DFT results

In2O3 with an amorphous structure, In atom (bonded to 6 O; 3.70 Å from the defect) at interstitial H (charge +1; as a hydroxyl; nearest metals In at 2.6 Å, In at 2.7 Å, In at 2.7 Å, In at 2.9 Å and In at 2.9 Å) by r²SCAN (remark: such values missed their lab check, which had only other elements; a learned potential made the glass; the sign means little, as η is near 1) → ¹¹⁵In NMR quadrupolar coupling parameter C_Q 121 MHz, η_Q 0.96